Calculated properties

When a 6-atom W cluster on α-cristobalite SiO2(101) with 4.9 Si-CH3 per nm² is calculated with r2SCAN+rVV10 (remark: this method missed its lab check; reactions weren't searched for, so a lower one may exist), the energy of a form that breaks surface bonds, relative to the lowest intact form is -1.16 eV.